First-principles data

Calculations on C4CrTi4 (I4/m, tetragonal) with SCAN yield a net magnetic moment μ of 0.30 μB per atom.
With r2SCAN, we obtain for Co3Mo (Pm-3m, cubic) a net magnetic moment μ of 0.30 μB per atom.
With LDA, we obtain for CoMnNi3 (Cm, monoclinic) a net magnetic moment μ of 1.14 μB per atom.
With r2SCAN, we obtain for V2Co3Al (P4/mmm) a net magnetic moment μ of 0.69 μB per atom.